Calculated properties

## SrCr2As2 (I4/mmm)
r2SCAN results
number of 3d electrons per chromium atom in filled states: 5.0
centroid of the occupied Cr 3d PDOS (EF = 0): -1.93 eV
number of 4s electrons per arsenic atom in filled states: 1.7
centroid of the occupied As 4s PDOS (EF = 0): -11.20 eV
number of 4p electrons per arsenic atom in filled states: 4.2
centroid of the occupied As 4p PDOS (EF = 0): -3.21 eV